Calculated properties

Compound & Symmetry & System & Theory & Remark & Formation energy [eV per atom] \\
\hline
BaCa2F6 & P-3m1 & P3m1 site ordering, fraction of unlike pairs = 33% & PBE & doubtful: it includes the strain energy of another functional's geometry & -3.83 \\
ordered Ge0.25Si0.75O2 & R3m & - & SevenNet-0 (machine-learned potential) & - & -2.50 \\
ordered ZnS0.8Te0.2 & R-3m & - & LDA & - & -0.55 \\
Ca3Au3SbPAs & P-6 & - & MACE-MPA-0 (machine-learned potential) & - & -0.76 \\
Ti3V2Ge3 & P6_3/mcm & - & r2SCAN & - & -0.67 \\
Ag3Cu3Sn2 & R3m & - & PBE & - & 0.09 \\
ordered Sn0.5Si0.5O2 & Cmmm & - & LDA & - & -2.48 \\
Si3C & P-3m1 & - & PBEsol & doubtful: it includes the strain energy of another functional's geometry & 0.88 \\
Fe2GaAs & P2_1 & - & MACE-MPA-0 (machine-learned potential) & - & -0.08 \\
Ta5TiC6 & Cmmm & - & RPBE & doubtful: it includes the strain energy of another functional's geometry & -0.71 \\
BePr3PTe4 & P-43m & - & PBEsol & - & -0.82 \\
PdTaNbS6 & - & sheet & LDA & - & -0.97 \\
ScBN2 & Pmm2 & - & rev-vdW-DF2 & - & -0.85 \\
K3Fe2F7 & I4/mmm & - & PBE+U & - & -2.84 \\
AuAgCd2 & Pmm2 & - & optB88-vdW & doubtful: it includes the strain energy of another functional's geometry & -0.10 \\
SnAsGe2 & Pmm2 & - & PBEsol & - & 0.14 \\